First-principles data

* CaAg2O4 (I4_1/a, No. 88): r2SCAN, harmonic RMS displacement of Ag along one axis at 298 K (r2SCAN) 0.0675 Å
* R-Nb2O5: r2SCAN κ_lat along the a axis at room temperature from the phonon Boltzmann equation in r2SCAN 7.01 W m⁻¹ K⁻¹, BTE-calculated b-direction phonon thermal conductivity κ_ph at room temperature in r2SCAN 10.66 W m⁻¹ K⁻¹, c-axis κ_lat at room temperature from first-principles Boltzmann transport (r²SCAN) 10.44 W m⁻¹ K⁻¹, Λ at κ_cum/κ_L = 0.5 (r2SCAN phonon BTE, 300 K) 22.5 nm, Tr(κ_L)/3 of the isotopically pure material at room temperature (BTE, r2SCAN functional) 9.38 W m⁻¹ K⁻¹, four-phonon scattering fraction for heat-carrying modes at room temperature from the Boltzmann transport equation with r2SCAN 9.4 % [lab value: Nb2O5 (amorphous): thermal conductivity = 1 W/(m K) (film, 298 K, before heating, picosecond thermoreflectance)]
* LiZr2Rh3 (P4/mmm): r2SCAN ρ 8.57 g cm⁻³, decomposition energy (negative if stable) 33 meV atom⁻¹, cohesive energy 5.62 eV/atom, D(E_F) 0.33 per eV per atom
* K2NiF4-type Ba2RuO4 (I4/mmm): r2SCAN formation energy -2.31 eV/atom
* K3Bi2(BO3)3 (P2_1/c, No. 14): r2SCANh, of the electrons alone, at long wavelengths optical birefringence 0.124, n 1.728
* ThPd4 (Imma, No. 74): r2SCAN B_0 151 GPa
* half-Heusler ZrNiSn (F-43m, No. 216), temperature: 900: r2SCAN+rVV10 highest principal lattice thermal conductivity (LTC) at 900 K from an r2SCAN phonon BTE calculation 5.99 W m⁻¹ K⁻¹, Tr(κ_L)/3 of the isotopically pure material at 900 K (BTE, r2SCAN functional) 6.15 W m⁻¹ K⁻¹, four-phonon scattering fraction for heat-carrying modes at 900 K from the Boltzmann transport equation with r2SCAN 11.8 %, Λ at κ_cum/κ_L = 0.5 (r2SCAN phonon BTE, 900 K) 14.8 nm, κ_lat along the a axis at 900 K from the phonon Boltzmann equation in r2SCAN 5.99 W m⁻¹ K⁻¹, BTE-calculated b-direction phonon thermal conductivity κ_ph at 900 K in r2SCAN 5.99 W m⁻¹ K⁻¹
* Li2SrSnTe4 (I-42m, No. 121): a thermal average over PBEsol's bands (fitted to HSE06's, with spin-orbit coupling) m*_cond (electrons, HSE06 bands) 0.347 m_0
* chalcopyrite ZnSiAs2, temperature: 600: r2SCAN c-axis κ_lat at 600 K from first-principles Boltzmann transport (r²SCAN) 9.29 W m⁻¹ K⁻¹
* Ac4AsTe3 (Cmmm): r2SCAN+rVV10 volume 36.2 Å³/atom
* h-BaTiO3: HSE06 calculated direct gap E_g^dir 3.36 eV, calculated band gap including spin-orbit coupling 3.36 eV, ρ 5.92 g cm⁻³, decomposition energy (negative if stable) 5 meV atom⁻¹ [lab value: density = 5.8 g/cm³ (hexagonal); BaTiO3 (P4mm): smallest direct gap = 3.05 eV (298 K, optical absorption), band gap = 3.15 eV]
* Ba3ThSe7 (Imm2, No. 44): r2SCAN+rVV10 magnetic moment per atom 0.00 Bohr magnetons per atom
* Cs3Nd(PO4)2 (P2_1/m, No. 11): r2SCAN ρ 5.08 g cm⁻³, decomposition energy (negative if stable) -18 meV atom⁻¹
* CuBTeSe (Cc, No. 9): HSE06 HSE06 lattice thermal conductivity in the a direction at room temperature from the phonon BTE 6.89 W m⁻¹ K⁻¹, HSE06 phonon thermal conductivity in the b direction at room temperature from Boltzmann transport theory 6.95 W m⁻¹ K⁻¹, c-axis κ_l at room temperature obtained by solving the BTE at the HSE06 level 7.18 W m⁻¹ K⁻¹, Λ at κ_cum/κ_L = 0.5 (HSE06 phonon BTE, 300 K) 132.3 nm, mean phonon thermal conductivity κ_ph at room temperature for isotopically pure material (Boltzmann transport, HSE06) 7.40 W m⁻¹ K⁻¹, four-phonon scattering fraction for heat-carrying phonons at room temperature (BTE, HSE06) 5.7 %
* Fe4Co8Ga3Ge (Pm-3m, No. 221), double counting: fixed, bands: r2scan, kelvin: 600: r2SCAN+DMFT at 600 K with a fixed double counting sensitivity of the electrical resistivity to a factor-of-ten decrease in the assumed scattering rate 8 %, paramagnetic-state power factor at 600 K from dynamical mean-field theory 3.3 μW/(cm K²), paramagnetic DMFT electronic thermal conductivity at 600 K 9.1 W m⁻¹ K⁻¹
* Ag2GaBS4 (I-4, No. 82): r2SCAN ρ 4.69 g cm⁻³, decomposition energy (negative if stable) 22 meV atom⁻¹, cohesive energy 3.79 eV/atom
* ilmenite MgSnO3: r2SCAN static dielectric constant κ 9.9 [lab value: MgSnO3 (phase not stated): static permittivity = 33 (ceramic, 293 K, at 1 MHz)]
* LaPd5 (P6/mmm, No. 191): phonons alone in PBEsol, at 300 K 300 K mean free path of conduction electrons 3.9 nm
* Ta5NbC6 (C2/m, No. 12): r2SCAN formation energy -0.68 eV/atom
* KTi(HPO4)(PO4) (Pc, No. 7): r2SCAN+U magnetic moment per atom 0.00 Bohr magnetons per atom
* Sr2Pd2Ag15 (R-3m, No. 166): r2SCAN intrinsic resistivity at 300 K 8.4 uOhm cm
* Ga2Ge4O10(O2) (P-1, No. 2), (001) slab: r2SCAN+rVV10 valence band maximum below the vacuum level 7.39 eV
* Fe3Si2O8 (P21/c), temperature: 300: Boltzmann equation in the hybrid HSE06 (remark: without scattering by spins) average κ_L at room temperature (HSE06, BTE) 6.08 W m⁻¹ K⁻¹, lattice thermal conductivity along the least conductive direction at room temperature (BTE, HSE06) 4.91 W m⁻¹ K⁻¹, anisotropy factor κ_lat(max)/κ_lat(min) at room temperature from the BTE with the HSE06 hybrid functional 1.37
* LiPd2In4 (P4/mmm, No. 123): r2SCAN B_0 87 GPa